compound; case; method; remark; result
H/Ge(001)-(2×1), H-covered everywhere but the reaction site; "reaction C2H2(g) → C2H2* (addition to dangling bonds; one C atom bonds to each site) at the two atoms of one dimer (bare Ge and bare Ge), in-plane supercell area 2.56 nm²"; rev-vdW-DF2//r²SCAN+rVV10; not checked against measurements; "E_ads before reaction (negative = bound) -0.41 eV; reaction energy ΔE, separated reactants → product -1.75 eV"
H-covered Si(001)-2×1 with rebonded SB steps; "reaction SiHCl3(g) + H* → SiHCl2* + HCl(g) (exchange with a surface group; the two bonds swap partners) at a surface Si atom that is rebonded to a step, 4.73 nm² cell"; rev-vdW-DF2//r²SCAN+rVV10; not checked against measurements; "E_ads before reaction (negative = bound) -0.32 eV; energy of reaction between isolated reactants and isolated products 0.43 eV; E_rxn with the gaseous product still adsorbed, relative to the separated reactants 0.25 eV; desorption energy E_des (gaseous product) 0.18 eV"
β-Si3N4(0001) with 6.0 NH2 and 6.0 NH per nm²; "reaction N-WCl4* + NH3 → N-WCl3(NH2)* + HCl (co-reactant's ligand exchange; following N-H* + WCl5 → N-WCl4* + HCl; the grafted W is bonded to one N of the surface; one surface proton has also moved), 1.50 nm² cell"; rev-vdW-DF2//r²SCAN+rVV10; not checked against measurements; "E_ads before reaction (negative = bound) -0.88 eV; energy of reaction between isolated reactants and isolated products 0.70 eV; reaction energy for the lowest-energy site found, between separated reactants and separated products 0.55 eV; E_rxn with the gaseous product still adsorbed, relative to the separated reactants 0.06 eV; desorption energy E_des (gaseous product) 0.63 eV"
bare Ru(0001); reaction AlCl3 → AlCl2* + Cl* (dissociative adsorption), 1.01 nm² cell; RPBE//r²SCAN+rVV10; not checked against measurements; "E_ads before reaction (negative = bound) -1.10 eV; reaction energy ΔE, separated reactants → product -1.24 eV; product energy referenced to the separated reactants, at the energetically preferred site found -1.35 eV"
amorphous SiO2 surface bearing 4.1 OH per square nanometre; etch step (*O)3Si(OH) + HF(g) → (*O)3SiF + H2O(g) (HF replacing OH), Si site with initial Si–O bond lengths of 1.59, 1.61, 1.64 and 1.65 Å, cell area 1.45 nm²; ωB97M-V//r²SCAN+rVV10 with a CCSD(T) cluster correction; "not checked against measurements; one patch of a glass that a learned potential made; one site of one small amorphous model; the surface is metastable, as it has a lower form"; "E_ads before reaction (negative = bound) -0.60 eV; E_rxn, isolated reactants to isolated products -0.19 eV; energy change from the separated reactants to the products as adsorbed, desorption not included -0.82 eV; desorption energy of the product molecule 0.63 eV"
clean (001) facet of m-HfO2; "etch step *Hf + *OH + HF(g) → *Hf-F + H2O(g) (HF turning OH into H2O; once the site has reacted with 1 HF), 1.06 nm² slab cell"; HSE06-D3(BJ)//r²SCAN+rVV10; "not checked against measurements; the surface is metastable, as it has a lower form"; "E_ads before reaction (negative = bound) -0.70 eV; E_rxn, isolated reactants to isolated products 1.17 eV; minimum ΔE_rxn over the sites sampled (separated reactants → separated products) -0.03 eV; energy change from the separated reactants to the products as adsorbed, desorption not included -0.64 eV"
fluorinated α-Al2O3(0001) with 15.3×10¹⁴ F/cm²; ligand transfer F* + HBr → Br* + HF, which hands Br to a top Al atom (originally bonded to 3 O and 3 F), 1.37 nm² slab cell; r²SCAN+rVV10; not checked against measurements; "E_ads before reaction (negative = bound) -0.15 eV; E_rxn, isolated reactants to isolated products 1.44 eV; energy change from the separated reactants to the products as adsorbed, desorption not included 1.30 eV; desorption energy of the product molecule 0.15 eV"
fluorinated anatase TiO2(101), with 10.3 F per nm²; ligand transfer F* + TiCl4 → Cl* + TiFCl3, which hands Cl to a top Ti atom (originally bonded to 4 O and 2 F), 1.16 nm² cell; rev-vdW-DF2//r²SCAN+rVV10; not checked against measurements; "E_ads before reaction (negative = bound) -0.29 eV; E_rxn, isolated reactants to isolated products -0.02 eV; energy change from the separated reactants to the products as adsorbed, desorption not included -0.29 eV; desorption energy of the product molecule 0.27 eV"
AlN(10-10) surface terminated by one OH per top-layer Al and one H per top-layer N; reaction O-H* + MoO2Cl2 → O-MoO2Cl* + HCl (first ligand exchange), in-plane supercell area 0.93 nm²; RPBE//r²SCAN+rVV10; not checked against measurements; "E_ads before reaction (negative = bound) 0.04 eV; energy of reaction between isolated reactants and isolated products 0.31 eV; reaction energy for the lowest-energy site found, between separated reactants and separated products 0.22 eV; E_rxn with the gaseous product still adsorbed, relative to the separated reactants 0.48 eV; desorption energy E_des (gaseous product) -0.17 eV"
H-covered Si0.5Ge0.5(001)-2×1, strained to the lattice of Si (−2.0%); "reaction SiH4(g) + H* → SiH3* + H2(g) (exchange with a surface group; the molecule's Si atom gives one of its own H atoms to the leaving group, and takes the surface's) at a surface Si atom, 2.36 nm² cell"; r²SCAN+rVV10; "not checked against measurements; one random arrangement of the alloy"; "E_ads before reaction (negative = bound) -0.20 eV; energy of reaction between isolated reactants and isolated products -0.17 eV; E_rxn with the gaseous product still adsorbed, relative to the separated reactants -0.21 eV; desorption energy E_des (gaseous product) 0.03 eV"
hydroxylated ZrO2 (monoclinic) (-111), 4.5 bridging OH/nm^2; reaction O-H* + Zr(NEtMe)4 → O-Zr(NEtMe)3* + HNEtMe (first ligand exchange), in-plane supercell area 1.33 nm²; rev-vdW-DF2//r²SCAN+rVV10; not checked against measurements; "E_ads before reaction (negative = bound) -1.75 eV; energy of reaction between isolated reactants and isolated products -1.99 eV; reaction energy for the lowest-energy site found, between separated reactants and separated products -2.69 eV; E_rxn with the gaseous product still adsorbed, relative to the separated reactants -2.51 eV; desorption energy E_des (gaseous product) 0.52 eV"
stepped 4H-SiC(0001) surface with bilayer steps, H-terminated except at the reaction site; "reaction H2(g) + Cl* → H* + HCl(g) (exchange with a surface group; the two bonds swap partners) at a surface C atom at a step's edge, H bonded to a neighbouring C, A = 2.62 nm² per cell"; HSE06-D3(BJ)//r²SCAN+rVV10 with a ωB97M-V cluster correction; not checked against measurements; E_ads before reaction (negative = bound) -0.07 eV
LaF3(0001); ligand transfer F* + Hacac → acac* + HF, which hands acac to a top La atom (originally bonded to 9 F), 1.33 nm² cell; RPBE//r²SCAN+rVV10; not checked against measurements; "E_ads before reaction (negative = bound) 0.03 eV; energy of reaction from isolated reactants to desorbed products, with the surface in its most stable structure found 0.73 eV"
otherwise H-terminated GaN(0001); "reaction GaCl3(g) + NH2* → NH(GaCl2)* + HCl(g) (exchange with a surface group; the two bonds swap partners) at a surface Ga atom, θ_H = 0.75 ML, neighbouring Ga site occupied by H, cell area 1.05 nm²"; HSE06-D3(BJ)//r²SCAN+rVV10; "not checked against measurements; the surface rearranged as it relaxed"; "E_ads before reaction (negative = bound) -2.65 eV; energy of reaction between isolated reactants and isolated products -0.55 eV; E_rxn with the gaseous product still adsorbed, relative to the separated reactants -0.93 eV; desorption energy E_des (gaseous product) 0.38 eV"